{"formula": "HgZnSeTe(11-20) slab", "sg": "P3m1", "case": "t_film = 6.4 Å", "xc": "HSE06 hybrid DFT", "ionization potential (IP) [eV]": 5.9}